Calculated properties

At the HSE06 level, Tl3AsSe3 (R3m) shows a calculated least direct gap of 1.02 eV. Experimentally, Tl3AsSe3 (R3m) has a band gap of 1.3 eV.
According to HSE06, Li<sub>6</sub>Ca<sub>2</sub>MgO<sub>6</sub> (R-3, no. 148) has a calculated least direct gap of 6.46 eV.
At the HSE06 level, InTiTaO6 (Pc) shows a calculated least direct gap of 4.16 eV, a density of 6.91 g/cm³ and an energy above competing phases of 56 meV/atom.
At the HSE06 level, HgGaF<sub>4</sub> (P-1, no. 2) shows a calculated least direct gap of 4.05 eV and a calculated band gap with spin-orbit coupling of 4.00 eV.
According to HSE06, KTa3O5F6 (P-6) has a calculated least direct gap of 5.61 eV and a calculated band gap with spin-orbit coupling of 5.39 eV.
At the HSE06 level, Zn<sub>3</sub>InGaS<sub>5</sub> (R3m, no. 160) shows a calculated least direct gap of 2.19 eV.
At the HSE06 level, elpasolite (dipotassium sodium hexafluoroaluminate) shows a calculated least direct gap of 9.65 eV.
At the HSE06 level, LaHgAlSe<sub>4</sub> (Ama2, no. 40) shows a calculated least direct gap of 2.60 eV and a calculated band gap with spin-orbit coupling of 2.16 eV.